DFT results

crystal & case & theory & remark & enthalpy at 298 K relative to the separated reactants [kJ/mol] \\
\hline
complex of In(C2H5)(CH3)2 with Al(C2H5)2(CH3) formed when In(CH3)3 and Al(C2H5)3 exchange ligands in the gas phase & singlet state & r²SCAN-D4//ωB97X-D3(BJ) & not checked against measurements & -74.5 \\
the reactant complex of the gas-phase abstraction MoH2Cp2 + OH → MoHCp2 + H2O & doublet & r²SCAN-D4//ωB97X-D3(BJ) & not checked against measurements & -142.6 \\
reactant-complex minimum on the gas-phase potential energy surface for the oxidative addition W(CO)5 + HCl → WHCl(CO)5 & singlet state & PW6B95-D3(BJ)//ωB97X-D3(BJ) & not checked against measurements & -59.9 \\
pre-reactive complex of MoOF4 and HOSiH2OSiH2OH leading to Mo(OSiH2OSiH2OH)(OH)F4 in the gas phase & singlet; second reactant: a molecular model of a pair of neighbouring silanols; surface modeled: silica & r²SCAN-D4//ωB97X-D3(BJ) & not checked against measurements & -75.9 \\
entrance-channel complex of the gas-phase MoOF4 + HOSiH2OSiH2OH → MoO(OSiH2OSiH2OH)F3 + HF reaction & singlet; path: proton relay through the neighboring OH; second reactant: a molecular model of a pair of neighbouring silanols; surface modeled: silica & ωB97M-V//ωB97X-D3(BJ) & not checked against measurements & -78.9 \\
complex of Rh(C2H5)Cl2 with Al(C2H5)2Cl formed when RhCl3 and Al(C2H5)3 exchange ligands in the gas phase & singlet state & PBE0-D3(BJ)//ωB97X-D3(BJ) & not checked against measurements; a ground state's spin is unsure & -414.3 \\
product complex of the gas-phase ligand exchange Cu(iPr-amd) + Al(CH3)2Cl → CuCl + Al(iPr-amd)(CH3)2 & singlet; iPr-amd: N,N'-diisopropylacetamidinate & ωB97M-V//ωB97X-D3(BJ) & not checked against measurements & -251.8 \\
complex of Co(C2H5)(CO)3 with Zn(CH2CHCH2)(C2H5) formed when Co(CH2CHCH2)(CO)3 and Zn(C2H5)2 exchange ligands in the gas phase & singlet state & ωB97M-V//ωB97X-D3(BJ) (ωB97X-V for some structures) & not checked against measurements & 25.2 \\
complex of MoO(CH3)F3 with Al(CH3)2F formed when MoOF4 and Al(CH3)3 exchange ligands in the gas phase & singlet state & PW6B95-D3(BJ)//ωB97X-D3(BJ) (ωB97X-V for some structures) & not checked against measurements & -193.4 \\
reactant complex of the gas-phase reaction Hf(CH3)2Cp2 + Si(OH)(CH3)(OSiH3)2 → Hf(OSi(CH3)(OSiH3)2)(CH3)2Cp + CpH & singlet; second reactant: a molecular model of a silanol beside a methyl; surface modeled: a low-k organosilicate & ωB97M-V//ωB97X-D3(BJ) & not checked against measurements & -27.9 \\
reactant-side complex (gas-phase ligand exchange, Ta(CH3)3Cl2 + SiH2Cl2 → Ta(CH3)2Cl3 + SiH2ClCH3) & singlet state & r²SCAN-D4//ωB97X-D3(BJ) & not checked against measurements & -8.4 \\
reactant-complex minimum on the gas-phase potential energy surface for the oxidative addition RhCl(CO) + Si2H6 → Rh(SiH3)2Cl(CO) & S = 1 & ωB97M-V//ωB97X-D3(BJ) & not checked against measurements & -60.5 \\
product complex of the gas-phase protolysis Ru(C2H5)Cp(CO)2 + HCl → Ru(C2H5)Cl(CO)2 + CpH & singlet state & r²SCAN-D4//ωB97X-D3(BJ) & not checked against measurements & 7.7 \\
gas-phase ligand-exchange intermediate (reactants TaCl5 + AlH3, products TaHCl4 + AlH2Cl) & singlet state, old and new bonds both present & ωB97M-V//ωB97X-D3(BJ) & not checked against measurements & -127.2 \\
an intermediate of the gas-phase ligand exchange BBr3 + BH3 → BHBr2 + BH2Br & singlet, with both the old and the new bonds & PBE0-D3(BJ)//ωB97X-D3(BJ) & not checked against measurements & -70.5 \\
gas-phase MoCl5·SiH3OSiOSiH3 reactant adduct prior to conversion into Mo(SiCl(OSiH3)2)Cl4 & doublet; second reactant: a molecular model of a twofold Si, which is a silylene; surface modeled: silica & PW6B95-D3(BJ)//ωB97X-D3(BJ) & not checked against measurements & -68.7 \\